Calculated properties

Task: estimate the transition-state theory on rev-vdW-DF2//r2SCAN+rVV10 result for the reaction [C6H6N]* + MoO2Cl2 → Cl* + [C6H6N]MoO2Cl at a full inhibitor layer of aniline (bound by aniline + OH* → C6H6N* + H2O; 2.7 per nm²) on a-TiO₂ slab with 4.1 surface OH per nm² (1.46 nm² cell, gas at 10 Pa) (remark: not checked against measurements; an unconfirmed saddle; one patch of a glass that a learned potential made; with estimated vibrations).
Answer: log10(r_net / s⁻¹) per site at 250 °C, competing reactions neglected 2.7, log10(r_net / s⁻¹) per site at 400 °C, competing reactions neglected 2.0 and log10(r_net / s⁻¹) per site at 550 °C, competing reactions neglected 1.6

Task: estimate the r2SCAN+rVV10 result for (diethylamino)trimethylsilane adsorbed on Mo(110) (clean surface) (1.12 nm² cell).
Answer: nearest-neighbor distance from the molecule's N to surface Mo 2.62 angstrom, largest relative Si–N bond length change (elongation) in the adsorbed molecule 5 % and net Bader charge of the adsorbed molecule -0.13 e

Task: estimate the RPBE//r2SCAN+rVV10 result for the reaction PC4H11O3* + PC4H10O3* → P2C8H19O5* + H2O* at a full inhibitor layer of butylphosphonic acid (bound by BuPO3H2 → PC4H10O3* + ½ H2; 5.7 per nm²) on Ru(0001) (clean surface) (1.57 nm² cell) (remark: r2SCAN+rVV10 missed its lab check on layers' densities and losses; a lower path may exist; other bonds change too).
Answer: activation energy barrier 1.92 eV

Q: What does optB88-vdW//rev-vdW-DF2 give for SiI₂CH₃* dissociation to SiICH₃* + I* at the (111) surface of copper (remark: not checked against measurements)?
A: The reaction energy E_rxn, non-interacting separate adsorbates is 0.64 eV.

Task: estimate the rev-vdW-DF2 result for solid C2H8ClNOSi (SMILES C[N+]1(C)O[SiH2-]1Cl) (molecular crystal, space group P-1, 2 formula units per primitive cell) (remark: this method missed its lab check on differences between like compounds; probably too high, as the crystal has no thermal expansion or disorder).
Answer: S_gas − S_solid at 298 K and 1 bar 190 J/(mol K)

Task: estimate the RPBE on r2SCAN geometries result for one impact of a neutral 25 eV Ar atom on Si(100)-(2×1):F with one F per dimer Si atom (incident along the normal, aimed at a point 0.1 Å from the highest Si atom, on a line that passes 0.59 Å from F 1.5 Å above the top and 0.10 Å from Si at the top, slab at 0 K, at the moment of the greatest force on the projectile) (remark: not checked against measurements; one trajectory, not a mean).
Answer: potential energy with respect to the substrate at rest and the projectile at infinite separation 8.89 eV

Task: estimate the HSE06-D3(BJ)//r2SCAN+rVV10 result for bis(cyclopentadienyl)ruthenium adsorbed on a full inhibitor layer of acetylacetone (enol) (bound by Hacac + NH2* → C5H7O2* + NH3; 3.4 per nm²), less one molecule per cell, on a-Si₃N₄ with 4.3 NH₂/nm² and 4.3 NH/nm² (1.16 nm² cell) (remark: not checked against measurements; one patch of a glass that a learned potential made; the slab has a lower form).
Answer: adsorption energy for molecular (undissociated) adsorption, negative if favourable -0.73 eV

Q: What does r2SCAN+rVV10 give for an antiparallel PtS₂ homobilayer with the stacking sequence AbC AcB (under a vertical pressure of 8 GPa, sites lettered from the bottom, anions in capitals) (remark: not checked against measurements)?
A: The VB maximum position w.r.t. the vacuum above the slab (at 0.20 of the Γ→K segment) is -5.698 eV, the layer-resolved VBM weight (layer 1, numbered bottom to top) is 56 %, the layer-resolved VBM weight (layer 2, numbered bottom to top) is 44 %, the conduction band edge at a fraction 0.50 of the Γ→M path, referenced to the vacuum level above the slab is -4.682 eV, the layer 1 character of the conduction-band minimum (bottom layer = 1) is 40 % and the layer 2 character of the conduction-band minimum (bottom layer = 1) is 60 %.

Q: What does r2SCAN meta-GGA give for an O atom (neighbours In at 2.13 Å (which has 6 O), In at 2.16 Å (4 O), In at 2.20 Å (5 O), In at 2.57 Å (6 O); 2.88 Å from the defect) at an O vacancy holding one H (charge -1; as H on metal; the missing O was bonded to 3 In; nearest metals In at 2.0 Å, In at 2.0 Å, In at 2.2 Å, In at 3.3 Å and In at 3.8 Å) in amorphous oxide of In and Zn in the atomic ratio 2:1 (remark: such values missed their lab check; a learned potential made the glass; the structure isn't a minimum in HSE06; it may ionize in a larger cell; metals trap two of the electrons, and in HSE06 such forms are almost never as stable as charge +1; includes a lasting rearrangement of the glass)?
A: The C_Q (e²qQ/h) of ¹⁷O is 2.78 MHz and the EFG asymmetry parameter η is 0.77.

Q: What does r2SCAN+rVV10 give for the reaction SiHCl* → Si* + HCl(g) (elimination from an adsorbed fragment; the group's Cl leaves with one of its own H atoms) bridging neighbouring atoms of two dimers in one row (Ge and Ge) on otherwise H-terminated 1 ML Ge on Si(001)-(2×1) (2.36 nm² cell) (remark: not checked against measurements)?
A: The reaction energy including product desorption is 2.07 eV, the reaction energy, final state = products on the surface before desorption is 1.87 eV and the energy needed to release the adsorbed product into the gas phase is 0.19 eV.

Q: What does r2SCAN ΔSCF give for a Zn atom (with a share of the trapped electrons; neighbours O at 1.96, 2.09 and 2.19 Å; nearest metal Ga at 2.57 Å; 1.72 Å from the defect) at an O vacancy (charge 0; the missing O was bonded to 1 In, 1 Ga and 2 Zn; nearest metals Ga at 1.6 Å, Zn at 1.7 Å, In at 2.4 Å, Zn at 2.6 Å and Zn at 3.3 Å) in amorphous multicomponent oxide with In, Ga and Zn cations in a mole ratio of 1:1:4 (remark: not checked against measurements; a learned potential made the glass)?
A: The Zn 2p XPS binding energy shift vs. the mean over Zn atoms in the defect-free film is 0.38 eV.

Task: estimate the a collision-limit estimate on CCSD(T)//PBE0-D3(BJ) result for the gas-phase reaction AlI2 → AlI + I (remark: not checked against measurements).
Answer: log10 k_∞ (s⁻¹), upper bound, 200 °C -2.2, log10 k_∞ (s⁻¹), upper bound, 300 °C 0.8 and log10 k_∞ (s⁻¹), upper bound, 400 °C 2.9

Q: What does r2SCAN+rVV10 give for CH₄ adsorbed on the clean GaN(10-10) surface (coverage 1.01 per nm², intact)?
A: The shortest non-bonded adsorbate C to surface Ga distance is 2.81 angstrom and the maximum change in C–H bond length upon adsorption is 0.010 angstrom.

Q: What does HSE06-D3(BJ)//r2SCAN+rVV10 give for the reaction [C2H3O2]* + Ru(acac)2(CO)2 → [C2H3O2]Ru(acac)2(CO)* + CO (Ru(acac)2(CO)2 = bis(acetylacetonato)dicarbonylruthenium) at a full inhibitor layer of acetic acid (bound by AcOH + OH* → C2H3O2* + H2O; 3.4 per nm²) on a-SiO₂ slab with 4.1 surface OH per nm² (1.45 nm² cell) (remark: not checked against measurements; an unconfirmed saddle; one patch of a glass that a learned potential made; the slab has a lower form)?
A: The E_TS relative to the separated reactants is 1.24 eV.

Task: estimate the TASK on r2SCAN+rVV10 geometries result for 2H-WSe2 (P63/mmc) with Nb on 12.5% of the W sites (2.0×10²¹ cm⁻³) (bulk layered crystal, periodic array of neutral dopants, at the undoped r2SCAN+rVV10 lattice, no spin-orbit coupling) (remark: the same calculation in HSE06 missed its lab check; the sampled k-points may miss some valleys).
Answer: optical effective mass of holes m*_opt 0.895 mₑ and unscreened plasma frequency 1.76 eV

Task: estimate the RPBE//r2SCAN+rVV10 result for the reaction Zr(hfac)3* + F* → Zr vacancy + ZrF(hfac)3(g) at a top Zr atom (originally bonded to already come out onto the surface, 6.4 Å from its site, and has 6 F) on m-ZrO₂(-111) fluorinated to 18.0 F per nm² (in a rebuilt form of the surface, 1.33 nm² cell) (remark: not checked against measurements; crowded by its periodic images; the surface has many rebuilt forms, and lower ones may exist; the surface is metastable, as it has a lower form).
Answer: desorption energy of the volatile etch product -0.78 eV

Q: What does scalar-relativistic CCSD(T) give for the manganese–molybdenum neutral-atom pair in isolation (lowest electronic state found, classical scattering by the repulsive part of the potential, by centre-of-mass energy) (remark: not checked against measurements; less sure, as one determinant describes the pair poorly)?
A: The cross section for momentum transfer at an energy of 100 eV is 3.51 Å², the cross section for momentum transfer at an energy of 300 eV is 2.31 Å², the cross section for momentum transfer at an energy of 1000 eV is 1.35 Å² and the cross section for momentum transfer at an energy of 3000 eV is 0.705 Å².

Task: estimate the scalar-relativistic ωB97M-V result for the boron–potassium neutral-atom pair in isolation (lowest electronic state found, relative to the separate atoms) (remark: not checked against measurements).
Answer: interaction energy at a separation of 0.7 Å 116.0 eV, interaction energy at a separation of 0.8 Å 72.93 eV, interaction energy at a separation of 0.9 Å 45.57 eV, interaction energy at a separation of 1 Å 28.82 eV, interaction energy at a separation of 1.1 Å 18.68 eV and interaction energy at a separation of 1.2 Å 12.54 eV

Task: estimate the ωB97M-V/SMD//B3LYP-D4 result for the third transition state in the aqueous cleavage of the Si-O bond of SiF3-OSiF3 (a cluster model of SiO2) by HF with H3O⁺ (3 further explicit waters, etchant at 1 mol/L, its parts already together, associative path; at this point: H transfer).
Answer: Si–O(leaving group) Wiberg bond index 0.39, intrinsic atomic orbital partial charge on the central silicon atom 2.01 e and charge of the departing O atom in the intrinsic atomic orbital basis -0.92 e

Q: What does HSE06 on r2SCAN+rVV10 geometries give for polar orthorhombic (Pca21) HfO₂ ((011) film at +1% biaxial strain, uniform polarization reversal with the polar and spacer layers swapping roles)?
A: The theoretical band-gap energy (at the transition state) is 6.39 eV.

Q: What does HSE06 (partly with r2SCAN force constants) + T-matrix and Boltzmann transport give for a Gd-on-Al substitution (Gd_Al) in aluminum nitride (neutral, 1e20 defects/cm³) (remark: the same calculation in r2SCAN missed its lab check)?
A: The mean phonon scattering rate at 2 THz due solely to defect-induced IFC changes is 0.90 ns⁻¹, the mean phonon scattering rate at 3 THz due solely to defect-induced IFC changes is 6.0 ns⁻¹, the mean phonon scattering rate at 4 THz due solely to defect-induced IFC changes is 32 ns⁻¹, the mean phonon scattering rate at 6 THz due solely to defect-induced IFC changes is 210 ns⁻¹, the mean phonon scattering rate at 8 THz due solely to defect-induced IFC changes is 90 ns⁻¹ and the mean phonon scattering rate at 12 THz due solely to defect-induced IFC changes is 29 ns⁻¹.

Task: estimate the B3LYP-D4/C-PCM result for the third transition state in the aqueous cleavage of the Si-N bond of SiF2-NH in the ring SiF2NH(SiH2NH)2 (a cluster model of silicon nitride) by water (3 further explicit waters, in pure water, associative path; at this point: 2 H transfers).
Answer: internuclear distance of the scissile Si–N bond to the leaving group 1.783 angstrom and imaginary frequency magnitude 408 1/cm

Q: What does ωB97M-V//ωB97X-D3(BJ) give for the gas-phase dissociation AlH2(SMe)⁺ → AlH2⁺ + SMe (remark: not checked against measurements)?
A: The ΔE_diss(0 K) is 1.90 eV.

Task: estimate the rev-vdW-DF2 result for adsorbed Co(CO)₃ on Al/Co-terminated CoAl(110) (remark: this method missed its lab check).
Answer: reaction energy to form it from solid cobalt and gaseous CH₄, H₂O and H₂ 3.40 eV

Task: estimate the ωB97M-V//ωB97X-D3(BJ) result for the gas-phase dissociative ionization e⁻ + Ta(NtBu)(NEt2)2 → Ta(NtBu)(NEt2)⁺ (rearranged) + NEt2 + 2 e⁻ (remark: not checked against measurements).
Answer: thermochemical threshold at 0 K 9.79 eV

Task: estimate the HSE06-D3(BJ)//r2SCAN+rVV10 result for the etch step *Ga + *OH + HI(g) → *Ga-I + H2O(g) (HI turning OH into H2O) on GaAs(110), with one OH on each top Ga and one H on each top As (1.35 nm² cell) (remark: not checked against measurements; a higher saddle may lie on the way; the saddle covers only a later part of the step; the saddle covers only part of the step; the surface is metastable, as it has a lower form).
Answer: reverse activation barrier relative to the adsorbed products 0.65 eV

Task: estimate the r2SCAN+rVV10 result for HfCl₄ adsorbed on the clean RuO₂(110) surface (coverage 0.85 per nm², intact) (remark: this method missed its lab check; partly dissociated, with a bond stretched by over 18%; the slab's magnetism is unchecked; the slab's magnetism is probably much exaggerated).
Answer: energy of adsorption, negative when adsorption is favorable -3.31 eV

Q: What does LAK + Boltzmann transport with a constant mean free path give for PbRh in P6/mmm, #191 (r2SCAN structure) (remark: the same calculation in r2SCAN missed its lab check; so anisotropic that a polycrystal's value can lie far from the mean)?
A: The apparent carrier density 1/(e·abs(⟨R_H⟩)) at 295 K is 0.775 ×10²² cm⁻³ and the μ_H(295 K) per nm of mean free path is 5.20 cm²/(V s).

Task: estimate the GGA-PBEsol result for wurtzite AlN containing 16.7 at.% gadolinium relative to total cations ((0001) film at +3% biaxial strain, one quasi-random Al40Gd8N48 cell, uniform polarization reversal through the layered hexagonal structure) (remark: the same calculation in r2SCAN+rVV10 missed its lab check; real films switch at far lower fields).
Answer: homogeneous-switching coercive field from the path's steepest slope, forward 20.5 MV/cm and ideal coercive field from the steepest point of the switching energy profile, backward 20.4 MV/cm

Q: What does HSE06 hybrid DFT give for vacant N site near the boundary between Al₂O₃ and Al₀.₂₅Ga₀.₇₅N(0001) (4.0 Å into the Al0.25Ga0.75N from interface 1, the Ga face, (0001), of Al0.25Ga0.75N against Al2O3, at a site bonded to 2 Al + 2 Ga) (remark: one site in one model; this method missed its lab check)?
A: The total mass-weighted displacement, +3/+1 is 7.1 amu^½ Å.

Task: estimate the scalar-relativistic LDA result for the calcium–cobalt neutral-atom pair in isolation (lowest electronic state found, relative to the separate atoms) (remark: not checked against measurements).
Answer: interaction energy at a separation of 0.5 Å 1011.6 eV, interaction energy at a separation of 0.6 Å 528.9 eV, interaction energy at a separation of 0.7 Å 282.8 eV, interaction energy at a separation of 0.8 Å 158.6 eV, interaction energy at a separation of 0.9 Å 92.39 eV and interaction energy at a separation of 1 Å 54.48 eV

Q: What does PBEsol ΔSCF on r2SCAN+rVV10 geometries give for a surface Ga atom (bonded to 3 O, and to F of the adsorbate; 1.2 Å below the adsorbate-free surface's top heavy atom) beside reacted HF (split into F (on Ga) and H (on O)) on amorphous InGaZnO₄ surface with OH at an areal density of 6.9 nm⁻² (coverage 0.86 per nm²) (remark: its lab check passed, but had no case like this; one small patch, and a learned potential made the glass; the surface is metastable, as it has a lower form; other products may be lower)?
A: The Ga 2p3/2 binding energy shift relative to the substrate peak is 0.63 eV.